First-principles data

HSE06 hybrid DFT gives a (001) thin film of Ti2Co (parent-cubic {100} orientation, thickness of about 10 Å, with replacement of the outermost titanium by zirconium) a net moment of 0.62 μB per atom. HSE06 hybrid DFT predicts that a V_Ir⁰ center in tetragonal W2IrRh (I4/mmm) (32-atom simulation cell, with respect to the elemental phases) (remark: doubtful: it includes the strain energy of another functional's geometry) has a defect formation energy of 4.76 eV. DFT (PBEsol) predicts that a Cd_Cu center (next to 6 Hf and 3 Zn) in trigonal HfCuZn (P31m) (1/9 substitution) has a density of states within about 0.4 eV of the Fermi level of 0.594 states/eV per atom. mBEEF predicts that the monoclinic ordered Cd0.5Hg0.5Se (010) surface (Cm) (10.8 Å thick layer) (remark: doubtful: it includes the strain energy of another functional's geometry) has a surface energy of 0.22 J/m². mBEEF gives MoSi2-type Ti2Pd (remark: doubtful: it includes the strain energy of another functional's geometry) an energy of formation of -0.52 eV per atom. DFT (PBEsol) predicts that tetragonal Hf5Zn3 (P4/mmm) has a density of states within about 0.2 eV of the Fermi level of 0.659 states/eV per atom, a shear modulus (Hill average) of 53.41 GPa, a Young's modulus (Hill average) of 139.7 GPa, an elastic constant C11 of 179.5 GPa, an elastic constant C12 of 75.57 GPa and an elastic constant C13 of 108.8 GPa. HSE06 hybrid DFT predicts that the (110) surface of Sc4Ni2GaGe4 (C2/m) (7.6 Å film) (remark: doubtful: it includes the strain energy of another functional's geometry) has a surface energy of 1.81 J/m². DFT-LDA predicts that the tetragonal Pd4Au5 (100) surface (I4/mmm) (12.8 Å thick layer) (remark: doubtful) has a work function of 5.24 eV.